When Mg4SSe2Te [#39] is calculated with N12, the ΔE_f is -0.97 eV atom⁻¹.
We ran SCAN on MoReSe4 [#11] (remark: doubtful: it includes the strain energy of another functional's geometry) and found that its ΔE_f is -0.42 eV atom⁻¹.
When YZnPS [#166] is calculated with rev-vdW-DF2, the ΔE_f is -1.25 eV atom⁻¹.
We ran LAK on BaSiN2 [#122] and found that its ΔE_f is -1.21 eV atom⁻¹.